A neutral N interstitial in ScInN2 (space group Pm) (24-atom cell, from the pure elements) was studied in LDA (remark: doubtful: it includes the strain energy of another functional's geometry), where its formation energy equals 2.12 eV.
A neutral W vacancy (V_W) in 2H-tungsten disulfide (space group P6_3/mmc) (24-atom supercell, S-rich conditions) was studied in PET-OMat-S+D3(BJ) (machine-learned potential), where its formation energy equals 3.48 eV.
A neutral Ti vacancy (V_Ti) in ordered Zr0.5Ti0.5N (space group Pmmn) (32-atom supercell, elemental reference states) was studied in r2SCAN+rVV10 (remark: doubtful: it includes the strain energy of another functional's geometry), where its formation energy equals 3.30 eV.
Within PET-OMAD-S (machine-learned potential), a neutral Al vacancy (V_Al) (site 3 of 3) in Al5Mo (space group P6_322) (36-atom supercell, Al-rich conditions) is found to have a formation energy of 1.61 eV.
A neutral Mg vacancy (V_Mg) in dolomite (MgCaC2O6) (40-atom supercell, elemental reference states) was studied in PBE+D3(BJ) (remark: doubtful: it includes the strain energy of another functional's geometry), where its formation energy equals 9.29 eV.
A neutral O interstitial (O_i) in hafnium oxide (space group Pca2_1) (24-atom supercell, Hf-rich conditions) was studied in SCAN (remark: doubtful: it includes the strain energy of another functional's geometry), where its formation energy equals 7.57 eV.
A neutral N interstitial (N_i) in KH2N (space group P2_1/m) (32-atom supercell, elemental reference states) was studied in GGA-PBEsol (remark: doubtful: it includes the strain energy of another functional's geometry), where its formation energy equals 1.11 eV.
Within PET-OMat-S (machine-learned potential), a neutral S vacancy (V_S) in manganese sulfide (space group R-3m) (28-atom supercell, Mn-rich conditions) is found to have a formation energy of 1.61 eV.